Computed values

DFT-r2SCAN run on AgMn2InS4 (I-42m) finished: DOS effective mass m_d* of the conduction band = 0.34 mₑ, N_C (300 K) = 5e+18 per cm³, energy separation to the next conduction band of the same spin = 0.86 eV, m_h = 3.6 mₑ, DOS effective mass m*_DOS (holes) = 6.8 mₑ, effective density of states for holes at T = 300 K = 4.5e+20 per cm³
r²SCAN+rVV10 run on Rb2EuCdBi2 (P-4m2) finished: DOS effective mass m_d* of the conduction band = 0.61 mₑ, N_C (300 K) = 1.2e+19 per cm³, energy separation to the next conduction band of the same spin = 0.86 eV, spacing between the uppermost valence band and the next one of like spin = 0.00 eV
DFT-r2SCAN run on DyCuOSe (P4/nmm) finished: DOS effective mass m_d* of the conduction band = 0.27 mₑ, N_C (300 K) = 3.5e+18 per cm³, CB1–CB2 separation = 0.56 eV, m_h = 0.83 mₑ, DOS effective mass m*_DOS (holes) = 2.5 mₑ, effective density of states for holes at T = 300 K = 9.7e+19 per cm³
DFT-r2SCAN run on Cu2ZrTe2S (C2/m) finished: DOS effective mass m_d* of the conduction band = 1.3 mₑ, N_C (300 K) = 3.7e+19 per cm³, CB1–CB2 separation = 0.45 eV, m_h = 0.35 mₑ, DOS effective mass m*_DOS (holes) = 0.60 mₑ, effective density of states for holes at T = 300 K = 1.2e+19 per cm³
r²SCAN+U+rVV10 run on Tl2Fe2Br7 (Cm) finished: DOS effective mass m_d* of the conduction band = 7.6 mₑ, N_C (300 K) = 5.3e+20 per cm³, energy separation to the next conduction band of the same spin = 0.00 eV, energy of the opposite-spin conduction band minimum above the CBM = 1.36 eV, m_h = 4.4 mₑ, DOS effective mass m*_DOS (holes) = 4.6 mₑ
DFT-r2SCAN run on high-pressure clinoenstatite (MgSiO3) (C2/c) finished: DOS effective mass m_d* of the conduction band = 0.43 mₑ, N_C (300 K) = 7e+18 per cm³, CB1–CB2 separation = 3.11 eV, m_h = 2.7 mₑ, DOS effective mass m*_DOS (holes) = 5.2 mₑ, effective density of states for holes at T = 300 K = 3e+20 per cm³
DFT-r2SCAN run on RbK2CmV2O8 (P-3m1) finished: DOS effective mass m_d* of the conduction band = 2.7 mₑ, N_C (300 K) = 1.1e+20 per cm³, energy separation to the next conduction band of the same spin = 0.00 eV, m_h = 9.5 mₑ, DOS effective mass m*_DOS (holes) = 12 mₑ, effective density of states for holes at T = 300 K = 9.9e+20 per cm³
r²SCAN+rVV10 run on C14H17FN2O2S (P21) finished: DOS effective mass m_d* of the conduction band = 6.5 mₑ, N_C (300 K) = 4.1e+20 per cm³, CB1–CB2 separation = 0.00 eV, m_h = 11 mₑ, DOS effective mass m*_DOS (holes) = 7.7 mₑ, effective density of states for holes at T = 300 K = 5.3e+20 per cm³
r²SCAN+rVV10 run on CsSnIBr2 perovskite (P4/mmm) finished: DOS effective mass m_d* of the conduction band = 0.32 mₑ, N_C (300 K) = 4.5e+18 per cm³, CB1–CB2 separation = 0.14 eV, m_h = 0.046 mₑ, DOS effective mass m*_DOS (holes) = 0.042 mₑ, effective density of states for holes at T = 300 K = 2.2e+17 per cm³
DFT-r2SCAN run on Ba2InRuO6 (P-3m1) finished: DOS effective mass m_d* of the conduction band = 5.3 mₑ, N_C (300 K) = 3.1e+20 per cm³, energy separation to the next conduction band of the same spin = 0.00 eV, m_h = 4.9 mₑ, DOS effective mass m*_DOS (holes) = 4.2 mₑ, effective density of states for holes at T = 300 K = 2.2e+20 per cm³
DFT-r2SCAN run on Tl3Tm2ScS6 (C2/m) finished: DOS effective mass m_d* of the conduction band = 1.5 mₑ, N_C (300 K) = 4.8e+19 per cm³, CB1–CB2 separation = 0.30 eV, m_h = 0.37 mₑ, DOS effective mass m*_DOS (holes) = 0.45 mₑ, effective density of states for holes at T = 300 K = 7.6e+18 per cm³
r²SCAN+rVV10 run on C13H21ClO4 (P-1) finished: DOS effective mass m_d* of the conduction band = 8.3 mₑ, N_C (300 K) = 6e+20 per cm³, CB1–CB2 separation = 0.00 eV, m_h = 15 mₑ, DOS effective mass m*_DOS (holes) = 10 mₑ, effective density of states for holes at T = 300 K = 8e+20 per cm³
DFT-r2SCAN run on BaCu2F8 (I422) finished: DOS effective mass m_d* of the conduction band = 16 mₑ, N_C (300 K) = 1.6e+21 per cm³, CB1–CB2 separation = 0.00 eV, m_h = 13 mₑ, DOS effective mass m*_DOS (holes) = 13 mₑ, effective density of states for holes at T = 300 K = 1.1e+21 per cm³
r²SCAN+U run on Ni2MnSbO6 (P1) finished: DOS effective mass m_d* of the conduction band = 5.0 mₑ, N_C (300 K) = 2.8e+20 per cm³, energy separation to the next conduction band of the same spin = 2.44 eV, energy of the opposite-spin conduction band minimum above the CBM = 1.54 eV, m_h = 3.7 mₑ, DOS effective mass m*_DOS (holes) = 2.5 mₑ
r²SCAN+rVV10 run on C3H3F3N4 (P21/c) finished: DOS effective mass m_d* of the conduction band = 5.6 mₑ, N_C (300 K) = 3.3e+20 per cm³, CB1–CB2 separation = 0.00 eV, m_h = 11 mₑ, DOS effective mass m*_DOS (holes) = 10 mₑ, effective density of states for holes at T = 300 K = 8.5e+20 per cm³
DFT-r2SCAN run on Cu2AsPO7 (Cm) finished: DOS effective mass m_d* of the conduction band = 8.2 mₑ, N_C (300 K) = 5.9e+20 per cm³, energy separation to the next conduction band of the same spin = 0.00 eV, m_h = 5.8 mₑ, DOS effective mass m*_DOS (holes) = 11 mₑ, effective density of states for holes at T = 300 K = 9e+20 per cm³